DFT results

Q: What does DFT (r2SCAN) give for tetragonal PdRb2CsF5 (P4/mbm, tetragonal)?
A: The elastic constant (C11) is 42.5 GPa, the elastic constant (C12) is 17.4 GPa, the elastic constant (C13) is 22.3 GPa, the elastic constant (C33) is 51.5 GPa, the elastic constant (C44) is 14.1 GPa and the elastic constant (C66) is 15.5 GPa.

Task: estimate the DFT (r2SCAN) result for orthorhombic GaMnZr (Imma, orthorhombic).
Answer: resistivity times mean free path along worst axis 18.8 ×10⁻¹⁶ Ω m² and spin polarisation of current 11 %

Task: estimate the DFT (r2SCAN) result for hexagonal ZnRhNb (P6_3/mmc, hexagonal).
Answer: states at the Fermi level 0.76 per eV per atom

Q: What does DFT (r2SCAN) give for Bi4Nb2O11 (P-1)?
A: The elastic constant (C44) is 27.8 GPa, the elastic constant (C55) is 36.7 GPa, the elastic constant (C66) is 59.4 GPa, the elastic constant (C14) is -3.8 GPa, the elastic constant (C15) is -12.9 GPa and the elastic constant (C16) is -1.0 GPa.